First-principles data

[PET-OMAD-S (machine-learned potential)] cesium copper aluminum bromide (Cs2CuAlBr6) (space group Fm-3m): formation energy = -1.31 eV/atom
[GGA-PBE] Lu3InGaN5 (space group R3m) (remark: doubtful: it includes the strain energy of another functional's geometry): formation energy = -0.98 eV/atom
[GGA-PBE] Ta-Sn compound Ta3Sn (space group Pm-3n) (remark: doubtful: it includes the strain energy of another functional's geometry): formation energy = 0.04 eV/atom
[WC] La-Fe-Ni-Ga compound La2FeNiGa4 (space group Amm2) (remark: doubtful: it includes the strain energy of another functional's geometry): formation energy = -0.53 eV/atom
[r²SCAN] Lu2SbBi (space group R-3m) (remark: doubtful: it includes the strain energy of another functional's geometry): formation energy = -1.09 eV/atom
[GGA-PBEsol] gallium bismide (space group P4/mmm): formation energy = 0.07 eV/atom
[GGA-PBE] Ba2SbVO6 (space group Fm-3m) (remark: doubtful): formation energy = -2.39 eV/atom
[LDA] Cd2TeS (space group Cm): formation energy = -0.50 eV/atom
[MACE-MPA-0 (machine-learned potential)] CaSrHf2O6 (space group Pmm2): formation energy = -3.49 eV/atom
[r²SCAN] Hf4Se5Te3 (space group Cm), Cm order with 33% unlike pairs (remark: doubtful: it includes the strain energy of another functional's geometry): formation energy = -1.31 eV/atom
[RPBE] TiCo6Ge3Si3 (space group P3m1) (remark: doubtful: it includes the strain energy of another functional's geometry): formation energy = -0.30 eV/atom
[WC] Cd6S5Se (space group P3m1): formation energy = -0.62 eV/atom
[LAK] Hf3VC2N2 (space group R3m) (remark: doubtful: it includes the strain energy of another functional's geometry): formation energy = -1.28 eV/atom
[GGA-PBEsol] Bi2O2Te (space group I4/mmm) (remark: doubtful: it includes the strain energy of another functional's geometry): formation energy = -0.97 eV/atom
[LAK] Mg4Sb2O (space group I4/mmm) (remark: doubtful: it includes the strain energy of another functional's geometry): formation energy = -0.99 eV/atom
[vdW-DF-cx] SnGeSi2O8 (space group Pmmm) (remark: doubtful: it includes the strain energy of another functional's geometry): formation energy = -2.06 eV/atom
[GGA-PBE] TiNbO4 (space group P-421m): formation energy = -2.77 eV/atom
[rVV10] TlFeO3 (space group R-3c), spins ferromagnetic (remark: doubtful: it includes the strain energy of another functional's geometry): formation energy = -1.08 eV/atom
[r2SCAN+rVV10] Ta2CSi (space group R-3m) (remark: doubtful: it includes the strain energy of another functional's geometry): formation energy = -0.39 eV/atom
[SevenNet-l3i5 (machine-learned potential)] LiNbSe3 (space group C2/m) (remark: doubtful: it relaxed to a cell whose proportions differ from the given one's by over 8%): formation energy = -0.82 eV/atom
[GGA-PBEsol] rubidium thallium telluride (RbTlTe2) (space group P63/mmc): formation energy = -0.36 eV/atom
[GGA-PBEsol] Zr4ZnAlC2 (space group P-6m2) (remark: doubtful: it includes the strain energy of another functional's geometry): formation energy = -0.64 eV/atom
[GGA-PBE] Sr2MgReSe6 (space group Fm-3m): formation energy = -0.78 eV/atom
[PET-OMat-S (machine-learned potential)] strontium platinum bismuth phosphide (SrPt2BiP) (space group I4mm): formation energy = -0.59 eV/atom